Task: estimate the HSEsol result for an atomically thin sheet of NaSbSeTe (uniaxial strain εxx = -1.2%, x ∥ shortest lattice vector).
Answer: theoretical Eg 0.36 eV